Computed values

LAK on r2SCAN geometries run on amorphous InGaZnO4 of low density (5.24 g/cm³), Ga atom (with a share of the trapped electrons; neighbours O at 1.86, 1.89 and 1.95 Å; nearest metal Ga at 2.58 Å; 1.44 Å from the defect) at an O vacancy holding one H (charge -1; as H on metal; the missing O was bonded to 2 Ga and 1 Zn; nearest metals Ga at 1.4 Å, Ga at 1.4 Å, Zn at 1.9 Å, Ga at 3.8 Å and In at 3.8 Å) (remark: such values missed their lab check; a learned potential made the glass; metals trap two of the electrons, and in HSE06 such forms are almost never as stable as charge +1) finished: ⁷¹Ga QCC (C_Q) = -17.3 MHz, electric field gradient asymmetry parameter = 0.59